gaseous S(OH)(OtBu), name: (tert-butoxo)(hydroxo)sulfur
functional: ωB97X-D3(BJ)
Hirshfeld charge on S: 0.12 e
Hirshfeld partial charge of the OH fragment: -0.06 e
Hirshfeld (stockholder) charge of the t-butoxy moiety: -0.06 e